(11-20) Ga1 In1 P2 surface (#156), 4.0 Å slab | DFT-PBEsol | CBM depth below vacuum: 3.83 eV